Simulation summary

* amorphous SiO2 with 4.1 OH per nm², C atom (in a molecule with no bond to the surface; bonded to H, 2 C and Zr; one of 5 alike) of intact adsorbed ZrCp(NMe2)3, coverage 0.69 per nm²: HSE06 ΔSCF on r2SCAN+rVV10 geometries (remark: not checked against measurements; one small patch, and a learned potential made the glass; the surface is metastable, as it has a lower form; at best metastable, as a reacted form is lower) core-level C 1s binding-energy shift (relative to C bonded to H, 2 C and Zr in gaseous ZrCp(NMe2)3) 0.69 eV
* interstitial O in amorphous In-Ga-Zn oxide (In:Ga:Zn = 10:1:1), at a site where it rests at charge 0 as a peroxide ion, with O bonded to Zn at 2.00 Å, In at 2.14 Å, and O bonded to In at 2.17 Å, In at 2.41 Å, Fermi level at the conduction band minimum, against ½O2: DFT (r2SCAN) (remark: a learned potential made the glass; not checked against measurements, and a related check on crystals missed; a single hole may be bound too weakly; one site in one model; a lower form of another sort isn't counted) formation energy in charge state -1 0.34 eV
* [Cu(C₇H₃NO₄)(H₂O)₂]⁻ anion in water, tetrahedral, singlet, ligand bound by 1 carboxyl O and 1 ring N; ligand, in any protonation state: dipicolinate: ωB97M-V/SMD//B3LYP-D4 with 12 explicit outer waters total IAO charge of the explicit outer hydration shell -0.29 e
* unsupported (100) nanosheet comprising 6 cationic layers of orthorhombic Pca21-HfO₂, bulk P along [001], NH-substituted surfaces (1 O replaced per 25 Å² on each): r2SCAN+rVV10 (remark: not checked against measurements) normalised mid-film polar displacement δ/δ_bulk along the bulk displacement direction 86 %, absolute in-plane polar displacement of the cations with respect to the anions at mid-film 0.249 Å, magnitude of the out-of-plane cation–anion polar displacement at the film center 0.000 Å
* orthorhombic TaNiP (Pnma, #62), r2SCAN-optimized geometry with lattice parameters b < a < c: LAK ρ₀λ product along a (constant mean free path approximation) 41.6 ×10⁻¹⁶ Ω m², resistivity–mean free path product for transport along b, constant-λ approximation 42.9 ×10⁻¹⁶ Ω m², resistivity–mean free path product for transport along c, constant-λ approximation 41.7 ×10⁻¹⁶ Ω m², resistivity times electron mean free path (same λ for all states, from the directional mean of the conductivity) 42.1 ×10⁻¹⁶ Ω m²
* I41/amd TiO₂ (anatase) as a freestanding (001) slab 6 cation layers thick, bare slab, in-plane cell relaxed, areas from the unrelaxed cell: r2SCAN+rVV10 (remark: not checked against measurements) average metal–oxygen bond distance for surface O bonded to 2 cations 1.86 Å, avg. Bader charge of surface O (CN = 2) -1.13 e, average metal–oxygen bond distance for surface O bonded to 3 cations 1.95 Å, avg. Bader charge of surface O (CN = 3) -1.19 e
* a-InGaZnO (In:Ga:Zn = 3:1:2) with one O atom replaced by N, parent site O, CN = 4: Ga 1.95 Å, In 2.08 Å, In 2.19 Å, In 2.27 Å, Fermi level: CBM, references: ½N₂, ½O₂: DFT (r2SCAN) (remark: a learned potential made the glass; not checked against measurements, and a related check on crystals missed; a single hole may be bound too weakly; one site in one model) formation energy in charge state 0 4.54 eV
* single W adatom on a free monolayer of MoS2, with one top S in 16 missing, unreacted on the surface: HSE06+D3(BJ)//r2SCAN+rVV10 (remark: the same calculation in r2SCAN+rVV10 missed its lab check) energy required to remove the adatom from the surface to vacuum as a free atom 5.13 eV